Simulation summary

* ordered Sn0.25Ge0.75 in R-3m, [11-20] axis strained uniaxially by +2%: DFT-PBEsol volume per atom 26.0 Å^3/atom
* ordered Sn0.5Ge0.5 in Pmma, at p = 4 GPa: SOGGA volume per atom 26.5 Å^3/atom
* Ni2AgSn2 intermetallic in P3m1: BLYP volume per atom 18.8 Å^3/atom
* Ti3Al5 intermetallic in Pmmm: MACE-MPA-0 (machine-learned potential) volume per atom 16.0 Å^3/atom
* ZnLaPt2Al2 intermetallic in P-3m1: SevenNet-l3i5 (machine-learned potential) volume per atom 19.0 Å^3/atom
* Cd3Mg3Se5Te in P3m1: DFT-PBEsol volume per atom 28.2 Å^3/atom
* magnesium cadmium zinc oxide Mg2CdZnO4 in R-3m, at p = 15 GPa: PET-OMat-S (machine-learned potential) volume per atom 9.9 Å^3/atom
* scandium zirconium ruthenium silicide Sc2ZrRu3Si3 in Amm2: DFT-PBEsol volume per atom 15.3 Å^3/atom